DFT results

Ag5S2F in Cm | DFT-r2SCAN | number of electrons in occupied 4d states per Ag atom: 9.8 | mean energy of the filled silver 4d states measured from the Fermi level: -3.70 eV | number of electrons in occupied 3p states per S atom: 4.9 | mean energy of the filled sulfur 3p states measured from the Fermi level: -3.13 eV | number of electrons in occupied 2p states per F atom: 5.7 | mean energy of the filled fluorine 2p states measured from the Fermi level: -3.74 eV
Ni(IO3)2·2H2O in Pbca | r²SCAN+rVV10 | number of electrons in occupied 3d states per Ni atom: 8.2 | normalized first moment of the occupied Ni 3d projected density of states about the VBM: -1.21 eV | number of electrons in occupied 1s states per H atom: 0.4 | normalized first moment of the occupied H 1s projected density of states about the VBM: -7.74 eV | number of electrons in occupied 5p states per I atom: 2.2 | normalized first moment of the occupied I 5p projected density of states about the VBM: -5.97 eV
Bi2Cu2ScO4Te2 in I4/mmm | r²SCAN+rVV10 | number of electrons in occupied 5p states per Te atom: 4.6 | mean energy of the filled tellurium 5p states measured from the Fermi level: -3.32 eV
K3PuCl6 in R-3 | r²SCAN+U | number of electrons in occupied 3p states per K atom: 6.0 | normalized first moment of the occupied K 3p projected density of states about the VBM: -12.88 eV | number of electrons in occupied 6d states per Pu atom: 1.8 | number of electrons in occupied 5f states per Pu atom: 5.2 | normalized first moment of the occupied Pu 5f projected density of states about the VBM: -0.60 eV | number of electrons in occupied 3p states per Cl atom: 5.6
LaPd4In2Ga in R-3m | DFT-r2SCAN | number of electrons in occupied 5d states per La atom: 1.9 | mean energy of the filled lanthanum 5d states measured from the Fermi level: -2.02 eV | number of electrons in occupied 4f states per La atom: 0.1 | mean energy of the filled lanthanum 4f states measured from the Fermi level: -1.82 eV | number of electrons in occupied 4d states per Pd atom: 9.3 | mean energy of the filled palladium 4d states measured from the Fermi level: -3.27 eV
Ca2NiB10 in Pbam | DFT-r2SCAN | number of electrons in occupied 3d states per Ni atom: 8.6 | mean energy of the filled nickel 3d states measured from the Fermi level: -2.94 eV | number of electrons in occupied 2p states per B atom: 2.6 | mean energy of the filled boron 2p states measured from the Fermi level: -4.53 eV
TaAl3 in I4/mmm | DFT-r2SCAN | number of electrons in occupied 5d states per Ta atom: 4.5 | mean energy of the filled tantalum 5d states measured from the Fermi level: -2.73 eV | number of electrons in occupied 3p states per Al atom: 2.1 | mean energy of the filled aluminum 3p states measured from the Fermi level: -4.49 eV
Ba3CaB24 in P4/mmm | DFT-r2SCAN | number of electrons in occupied 5p states per Ba atom: 5.9 | mean energy of the filled barium 5p states measured from the Fermi level: -12.32 eV | number of electrons in occupied 2p states per B atom: 2.5 | mean energy of the filled boron 2p states measured from the Fermi level: -4.17 eV
RbK2TiCl6 in P1 | r²SCAN+U+rVV10 | number of electrons in occupied 3p states per Cl atom: 5.6 | normalized first moment of the occupied Cl 3p projected density of states about the VBM: -2.82 eV
Hf4BCS2 in P2/m | DFT-r2SCAN | number of electrons in occupied 3p states per S atom: 4.7 | mean energy of the filled sulfur 3p states measured from the Fermi level: -5.41 eV
Na5(CN2)3 in Im-3m | DFT-r2SCAN | number of electrons in occupied 2p states per C atom: 2.0 | mean energy of the filled carbon 2p states measured from the Fermi level: -4.55 eV | number of electrons in occupied 2p states per N atom: 4.0 | mean energy of the filled nitrogen 2p states measured from the Fermi level: -2.80 eV
Sc3O3(AsO4) in R3m | DFT-r2SCAN | number of electrons in occupied 3d states per Sc atom: 1.2 | normalized first moment of the occupied Sc 3d projected density of states about the VBM: -1.92 eV | number of electrons in occupied 4s states per As atom: 0.5 | normalized first moment of the occupied As 4s projected density of states about the VBM: -8.29 eV | number of electrons in occupied 4p states per As atom: 1.1 | normalized first moment of the occupied As 4p projected density of states about the VBM: -4.77 eV